Ni3V2 [Cmcm], (001) surface plane, 8.2 Å film by hybrid DFT (HSE06) → density of states within about 0.2 eV of the Fermi energy 0.392 states/eV per atom, spin polarization near the Fermi level 0.61 %, highest spin moment of any atom 1.960 μB
FePdTe2 [P-3m1], (11-20) surface plane, 8.0 Å film by DFT (PBEsol) → density of states within about 0.2 eV of the Fermi energy 0.898 states/eV per atom, spin polarization near the Fermi level -16.58 %, highest spin moment of any atom 1.216 μB
GaZnAu4Sc2 [R-3m], (11-20) surface plane, 11.5 Å film by DFT (r2SCAN) → density of states within about 0.2 eV of the Fermi energy 0.516 states/eV per atom
VMoRu [P4/nmm], (001) surface, 9.2 Å film by DFT (PBEsol) → density of states within about 0.2 eV of the Fermi energy 0.792 states/eV per atom
Al2PdPt8 [C2/m], (100) surface plane, 13.3 Å film by optB88-vdW → density of states within about 0.2 eV of the Fermi energy 0.749 states/eV per atom
CoMoTa2 [P4/mmm], (110) surface plane, 4.5 Å film by DFT (r2SCAN) → density of states within about 0.2 eV of the Fermi energy 0.908 states/eV per atom
InCuAuHf [F-43m], (110) surface plane, 4.6 Å film by DFT (r2SCAN) → density of states within about 0.2 eV of the Fermi energy 0.639 states/eV per atom
MgInSnBi [P4mm], (110) surface, 12.2 Å film by MGGAC → density of states within about 0.2 eV of the Fermi energy 0.418 states/eV per atom
CaRh2Si2 [I4/mmm], (100) surface, 4.0 Å film by DFT (r2SCAN) (remark: doubtful) → density of states within about 0.2 eV of the Fermi energy 0.549 states/eV per atom
InZnSc [P-62m], (10-10) surface plane, 19.7 Å film by MS1 → density of states within about 0.2 eV of the Fermi energy 0.678 states/eV per atom
In2AgCa3 [P4/mmm], (110) surface plane, 7.8 Å film by hybrid DFT (HSE06) (remark: doubtful) → density of states within about 0.2 eV of the Fermi energy 0.469 states/eV per atom
MoIr2Co [I4/mmm], (100) surface, 3.8 Å film by DFT (PBEsol) → density of states within about 0.2 eV of the Fermi energy 1.328 states/eV per atom, highest spin moment of any atom 0.410 μB
MgAgBi [F-43m], (110) surface, 7.0 Å film by hybrid DFT (HSE06) (remark: doubtful) → density of states within about 0.2 eV of the Fermi energy 0.120 states/eV per atom
In3Ti4Hf2 [C2/m], (100) surface plane, 6.9 Å film by HSEsol → density of states within about 0.2 eV of the Fermi energy 0.568 states/eV per atom
PdPtLa2Mg4 [Amm2], (010) surface plane, 8.5 Å film by DFT (r2SCAN) → density of states within about 0.2 eV of the Fermi energy 0.726 states/eV per atom
Ti2CF2 MXene by DFT (r2SCAN) → density of states within about 0.2 eV of the Fermi energy 0.354 states/eV per atom
Ni4CoFe5 [P4/m], (101) surface plane, 8.9 Å film by hybrid DFT (HSE06) → density of states within about 0.2 eV of the Fermi energy 0.209 states/eV per atom, spin polarization near the Fermi level -10.65 %, highest spin moment of any atom 3.349 μB
Mo8Ta3 [C2/m], (110) surface plane, 8.3 Å film by rev-vdW-DF2 → density of states within about 0.2 eV of the Fermi energy 0.808 states/eV per atom
Co2WSi2 [I4/mmm], (100) surface, 7.0 Å film by DFT-LDA → density of states within about 0.2 eV of the Fermi energy 0.902 states/eV per atom
Hf4TiC2N3 [Immm], (001) surface, 7.9 Å film by DFT-LDA → density of states within about 0.2 eV of the Fermi energy 0.397 states/eV per atom
InScO [R-3m] by hybrid DFT (HSE06) → density of states within about 0.2 eV of the Fermi energy 0.313 states/eV per atom
NiAgCu2In2 [P3m1] by hybrid DFT (HSE06) → density of states within about 0.2 eV of the Fermi energy 0.234 states/eV per atom
HfCoPt2 [I4/mmm], (100) surface, 3.9 Å film by DFT (r2SCAN) → density of states within about 0.2 eV of the Fermi energy 0.613 states/eV per atom, spin polarization near the Fermi level -15.08 %, highest spin moment of any atom 1.768 μB
FeTlS2 [C2/m], (100) surface plane, 15.1 Å film by hybrid DFT (HSE06) (remark: not the ground state; doubtful) → density of states within about 0.2 eV of the Fermi energy 0.273 states/eV per atom
SnHfSc [P4/nmm] by DFT (PBEsol) → density of states within about 0.2 eV of the Fermi energy 0.698 states/eV per atom
InCoSc3 [P63/mmc], (10-10) surface plane, 11.8 Å film by DFT (r2SCAN) → density of states within about 0.2 eV of the Fermi energy 0.824 states/eV per atom
Cu2Pt3W [P4/mmm] by hybrid DFT (HSE06) → density of states within about 0.2 eV of the Fermi energy 0.368 states/eV per atom
BiSc2Se [R3m], (11-20) surface plane, 3.9 Å film by DFT (PBEsol) → density of states within about 0.2 eV of the Fermi energy 0.804 states/eV per atom
In2Au4MgCa [R-3m], (11-20) surface plane, 11.9 Å film by r2SCAN+SOC → density of states within about 0.2 eV of the Fermi energy 0.319 states/eV per atom
Pt5Co, (110)-oriented film, about 8 Å thick ({100} on the underlying cubic axes), with Ir for the outermost Co by DFT-LDA → density of states within about 0.2 eV of the Fermi energy 1.482 states/eV per atom, spin polarization near the Fermi level -2.38 %, highest spin moment of any atom 1.843 μB
TiNbPdZn [P4mm], (110) surface, 4.0 Å film by hybrid DFT (HSE06) (remark: doubtful) → density of states within about 0.2 eV of the Fermi energy 0.656 states/eV per atom
ZrSeTe [Cm], sheet, 2 layers by DFT-LDA → density of states within about 0.2 eV of the Fermi energy 0.211 states/eV per atom